PBEsol gives an erbium substitutional on indium in InP (indium monophosphide) (site fraction 1/16) a total magnetic moment per cell of 2.96 μB and a maximum local spin moment of 2.657 μB. r²SCAN+D3(BJ) predicts that a neutral zinc vacancy (site 1 of 7) in HgZn₇S₇Te (space group Pm, #6) (simulation box of 32 atoms) (remark: doubtful: the moment doesn't fit the electron count, so bands are partly filled on this k-mesh) has a total magnetic moment per cell of 1.05 μB and a maximum local spin moment of 0.183 μB. PBEsol gives a vanadium substitutional on manganese in Na₂MnTeO₆ (space group R3, #146) (site fraction 1/4) (remark: doubtful: the moment doesn't fit the electron count, so bands are partly filled on this k-mesh) a total magnetic moment per cell of 9.778 μB and a maximum local spin moment of 2.471 μB. LDA gives a lead substitutional on aluminum in SrAl₂P₂ (space group P6₃/mmc, #194) (site fraction 1/12) (remark: doubtful) a total magnetic moment per cell of 0.250 μB and a maximum local spin moment of 0.016 μB.